Task: estimate the r2SCAN+rVV10 result for CuC4N2H4Cl2 (C2/m) (at 300 K).
Answer: isotopically pure lattice thermal conductivity 2.4 W/(m K) and heat capacity weighted anharmonic linewidth percent of frequency 2.5

Task: estimate the r2SCAN result for B3 Cs1 O5 (P2_12_12_1) (at 300 K).
Answer: isotopically pure lattice thermal conductivity 1.5 W/(m K) and heat capacity weighted anharmonic linewidth percent of frequency 2.9

Q: What does r2SCAN give for B3 Ca4 Ho1 O10 (Cm) (at 300 K)?
A: The isotopically pure lattice thermal conductivity is 1.9 W/(m K) and the heat capacity weighted anharmonic linewidth percent of frequency is 4.2.